reaction CH3C(CH2)CHC(CH2)(CH3)O* → dmpd* + O* on Ru(10-15), dmpd: 2,4-dimethylpentadienyl / RPBE//rev-vdW-DF2 (remark: not checked against measurements) / reaction energy at infinite separation of the adsorbed species -1.90 eV
surface reaction MoOCl4(ads) + Zn(ads) → MoOCl3(ads) + ZnCl(ads) on Mo(110) / rev-vdW-DF2 (remark: this method puts whole depositions too far uphill) / reaction energy at infinite separation of the adsorbed species -0.42 eV